DFT results

r2SCAN+rVV10 on rev-vdW-DF2 geometries predicts that an ordered monolayer of the thiol C12H26S (R-SH → RS* + ½ H2, R = dodecyl) on clean Cu(100) (1-molecule cell, 3.94 molecules/nm²) (remark: not checked against measurements) has a surface work function prior to functionalisation of 4.66 eV. optB88-vdW on rev-vdW-DF2 geometries predicts that an ordered monolayer of the thiol C4H10S (R-SH → RS* + ½ H2, R = butyl) on clean Mo(110) (1-molecule cell, 4.77 molecules/nm²) (remark: not checked against measurements; noisy by about 0.05 eV) has a surface work function prior to functionalisation of 4.85 eV.